Within GW (G0W0@PBEsol), wurtzite AlN is found to have a theoretical VBM–CBM gap of 5.6 eV. Experiment gives it a band gap of 6.28 eV (wurtzite, 300 K).

Within DFT-LDA, wurtzite MgO is found to have a theoretical VBM–CBM gap of 3.3 eV. Experiment gives MgO (Fm-3m) a band gap of 7.8 eV (direct).

AlPS4 (space group P-42c) (+3% equibiaxial strain in (001)) was studied in DFT-LDA, where its theoretical VBM–CBM gap equals 2.4 eV.

Within hybrid DFT (HSE06), ZrSiC2 (space group P3m1) (-2% equibiaxial strain in (0001)) is found to have a theoretical VBM–CBM gap of 1.2 eV.

Within DFT-LDA, MgCdZn2O4 (space group P3m1) (P3m1 ordering, 30% unlike pairs) is found to have a theoretical VBM–CBM gap of 0.3 eV.

A nanosheet of GeSSe (biaxial strain ε_∥ = +4%) was studied in PBE+D3(BJ)-ATM+SOC, where its theoretical VBM–CBM gap equals 0.3 eV.

Within DFT (PBEsol), Al3As2Sb (space group P3m1) (uniaxial [0001] strain of -0.75%) is found to have a theoretical VBM–CBM gap of 0.7 eV.

Ge2ZrTiO6 (space group R3m) was studied in DFT (PBEsol), where its theoretical VBM–CBM gap equals 2.4 eV.

Within HSE06@PBE, SnZnHgTe3 (space group Imm2) is found to have a theoretical VBM–CBM gap of 0.6 eV.

Within r2SCAN+rVV10, MgCdCu2O4 (space group P4mm) (at 5 GPa) is found to have a theoretical VBM–CBM gap of 0.0 eV.

Within hybrid DFT (HSE06), a nanosheet of ZrAsBr (biaxial strain ε_∥ = +4%) is found to have a theoretical VBM–CBM gap of 2.5 eV.

Within DFT (PBE), Zn5MnSe2Te4 (space group Cm) is found to have a theoretical VBM–CBM gap of 0.9 eV.